Simulation summary

Formula & System & Method & Calculated E$_{gap}$ (at the transition state) [eV] \\
\hline
polar orthorhombic HfO$_{2}$ (space group 29) with cation-site Co at 3.12% and compensating O vacancies on 1.56% of the O sublattice & no applied stress, one quasirandom Hf$_{31}$CoO$_{63}$ supercell, single-domain homogeneous reversal by way of the T phase (P4_2/nmc) & HSE06 on r2SCAN+rVV10 geometries & 4.74 \\